ZrIrNiAl (F$\bar{4}$3m) by PET-OMat-S (machine-learned potential) -> K$_{0}$ 178 GPa
Ni$_{5}$InP (P4/mmm), neutral missing nickel atom (12-fold site), calculated in a cell of 28 atoms by r2SCAN -> average displacement of first-nearest-neighbor atoms away from the defect site -0.010 Å, maximum atomic displacement in the host lattice 0.111 Å